Simulation summary

Within r2SCAN meta-GGA, Mn3Si2Se6 (#163) is found to have a bulk modulus K of 47 GPa.
Within r2SCANh, Ti3Sn2O10 (Cmm2) is found to have a calculated Eg^dir of 3.14 eV, a calculated energy gap including spin-orbit interaction of 3.14 eV, a crystallographic density Dx of 5.46 g/cm3 and an E_compound − E_competing phases of 36 meV per atom.